First-principles data

Task: estimate the MACE-MPA-0 (machine-learned potential) result for Cr2Mn3Al [P4/mmm].
Answer: GH 108.3 GPa, Hill Young's modulus EH 261.9 GPa, C11 257.0 GPa, C12 86.98 GPa, C13 84.75 GPa and C33 329.5 GPa

Task: estimate the PET-OMat-S (machine-learned potential) result for CdSb2 [Pna2_1].
Answer: K0 30 GPa

Task: estimate the Stillinger-Weber (force field) result for Hg7S6Se [R3m] (remark: without LO-TO splitting).
Answer: highest-frequency Γ mode without LO–TO splitting 347 cm^-1

Q: What does rSCAN give for Ti2Rh [Fd-3m]?
A: The atomic volume is 15.1 A^3/atom.

Task: estimate the r²SCAN-L result for tetragonal YSi2 (+0.5% (001) biaxial strain).
Answer: DOS within ~0.2 eV of EF 0.424 states/eV per atom, strain energy per atom 0.220 meV atom⁻¹ and average in-plane stress (tensile positive) 0.457 GPa

Q: What does SevenNet-l3i5 (machine-learned potential) give for L12 TaAl3?
A: The formation enthalpy is -0.25 eV per atom.
Experiment gives TaAl3 (I4/mmm) a formation enthalpy of -26.1 kcal/mol (298 K).

Q: What does r²SCAN give for CdHgC4N4SeS3 [P1]?
A: The highest Γ-point phonon frequency of the simulation cell is 2202 cm^-1 and the energy relative to the composition-weighted average of CdHgC4N4Se4 and CdHgC4N4S4 in their I-4 forms is 0.096 meV atom⁻¹.

Task: estimate the r²SCAN result for RhP [Cmcm].
Answer: λ 0.568 and mean free path le of conduction electrons at 300 K 5.170 nm

Q: What does WC give for MgCd3Se3S [R3m]?
A: The computed E_gap is 1.00 eV.

Q: What does r²SCAN give for HfTiS4 [C2/c] (remark: doubtful: it includes the strain energy of another functional's geometry)?
A: The formation enthalpy is -1.66 eV per atom.

Q: What does LDA give for HfTaTi2N4 [I4/mmm]?
A: The DOS within ~0.2 eV of EF is 0.422 states/eV per atom.

Task: estimate the GGA-PBEsol result for RbCrF6 [R-3].
Answer: formation enthalpy -2.51 eV per atom